AlW [P4/nmm], (100) slab, 13.0 Å thick film by r2SCAN meta-GGA => average DOS within approximately ±0.2 eV of the Fermi level 0.503 states/eV per atom